Compound  Case  Functional  Remark  E_form, charge state +2 [eV]
self-trapped holes (a peroxide at charge +2) in amorphous In-Ga oxide (In:Ga = 2:1)  on atoms within a few Å of an O site at the top of the valence band, originally bonded to In at 2.14 Å, In at 2.19 Å, In at 2.20 Å, In at 2.27 Å, Fermi level at the conduction band minimum, against the perfect film  HSE06  a learned potential made the glass; not checked against measurements, and a related check on crystals missed; one site in one model  2.27